We ran r²SCAN+rVV10 on the reaction SnH4(g) → SnH3* + H* (dissociative adsorption) at two top atoms that face each other across a trough (bare Si and bare Si) on otherwise H-terminated Si(110) (cell cross-section 1.25 nm² parallel to the surface) and found that its r(Sn-Si), bond formed, in the product geometry is 2.59 Å and its r(H-Si), bond formed, in the product geometry is 1.49 Å.